Simulation summary

r2SCAN+rVV10 run on RbGe2SiP3 (space group Pmc21) finished: electron band mass = 0.43 m_0
r2SCAN+rVV10 run on C10H14ClMnN5O5 (space group P-1) finished: electron band mass = 5.40 m_0
r2SCAN+U run on KV4O8 (space group C2/m) finished: electron band mass = 3.70 m_0
r2SCAN run on CaAg2F8 (space group P4/mcc) finished: electron band mass = 2.40 m_0
r2SCAN run on Ba3LuB9O18 (space group P63/m) finished: electron band mass = 0.54 m_0
r2SCAN+rVV10 run on C26H28Cl2CuN4O8 (space group P-1) finished: electron band mass = 15.00 m_0
r2SCAN+rVV10 run on Sr3O2I2 (space group C2/m) finished: electron band mass = 0.59 m_0
r2SCAN run on Rb5SiO4(OH) (space group C2/m) finished: electron band mass = 0.48 m_0